DFT results

Crystal; Case; Theory; Remark; Result
amorphous InGaZnO4 (cooled at 3 K/ps); Ga atom (bonded to 4 O at 1.83 to 1.88 Å), defect-free, quenched sample 3; DFT-r2SCAN; "such values missed their lab check; a learned potential made the glass"; "⁷¹Ga quadrupolar coupling constant C_Q 16.1 MHz; asymmetry parameter of the nuclear quadrupole interaction 0.09"
amorphous GaZnO_x (Ga/Zn = 5/1); Ga atom (bonded to 4 O at 1.85 to 1.87 Å) (the higher in coupling of 2 such), defect-free, quenched sample 2; DFT-r2SCAN; "such values missed their lab check; a learned potential made the glass"; "⁷¹Ga quadrupolar coupling constant C_Q 19.0 MHz; asymmetry parameter of the nuclear quadrupole interaction 0.20"
amorphous GaZnO_x (Ga/Zn = 1/1); "Ga atom (bonded to 4 O; 3.24 Å from the defect) at an O vacancy (charge +2; the missing O was bonded to 1 Ga and 3 Zn; nearest metals Zn at 2.0 Å, Zn at 2.3 Å, Zn at 2.5 Å, Ga at 3.2 Å and Ga at 3.2 Å)"; HSE06 on r2SCAN geometries; "such values missed their lab check; a learned potential made the glass; includes a lasting rearrangement of the glass"; ⁷¹Ga quadrupolar coupling constant C_Q 18.6 MHz
amorphous indium gallium zinc oxide with an atomic ratio of In:Ga:Zn = 1:3:6; "Ga atom (bonded to 4 O; 3.13 Å from the defect) at interstitial H (charge -1; as H on metal; nearest metals Ga at 1.6 Å, In at 2.4 Å, Zn at 2.9 Å, Ga at 2.9 Å and Ga at 3.0 Å)"; LAK on r2SCAN geometries; "such values missed their lab check; a learned potential made the glass; usually not the lowest form at this charge"; ⁷¹Ga quadrupolar coupling constant C_Q 22.5 MHz
amorphous indium gallium zinc oxide with an atomic ratio of In:Ga:Zn = 1:3:2; "Ga atom (bonded to 4 O; 3.95 Å from the defect) at interstitial H (charge -1; as H on metal; nearest metals Ga at 1.6 Å, Zn at 1.8 Å, Ga at 3.0 Å, Ga at 3.3 Å and Zn at 3.4 Å)"; DFT-r2SCAN; "such values missed their lab check; a learned potential made the glass; usually not the lowest form at this charge"; "⁷¹Ga quadrupolar coupling constant C_Q -12.2 MHz; asymmetry parameter of the nuclear quadrupole interaction 0.42"
amorphous indium gallium zinc oxide with an atomic ratio of In:Ga:Zn = 1:4:1; "Ga atom (bonded to 5 O; 3.99 Å from the defect) at interstitial H (charge -1; as H on metal; nearest metals Zn at 1.6 Å, Ga at 1.8 Å, Ga at 2.7 Å, Ga at 3.4 Å and Ga at 3.4 Å)"; HSE06 on r2SCAN geometries; "such values missed their lab check; a learned potential made the glass; usually not the lowest form at this charge"; ⁷¹Ga quadrupolar coupling constant C_Q 19.7 MHz
amorphous InGaO_x (In/Ga = 1/2); Ga atom (bonded to 4 O at 1.80 to 1.87 Å), defect-free, quenched sample 2; LAK on r2SCAN geometries; "such values missed their lab check; a learned potential made the glass"; ⁷¹Ga quadrupolar coupling constant C_Q -12.1 MHz
amorphous indium gallium zinc oxide with an atomic ratio of In:Ga:Zn = 2:2:1; Ga atom (bonded to 4 O at 1.84 to 1.88 Å), defect-free, quenched sample 6; HSE06 on r2SCAN geometries; "such values missed their lab check; a learned potential made the glass"; ⁷¹Ga quadrupolar coupling constant C_Q 16.1 MHz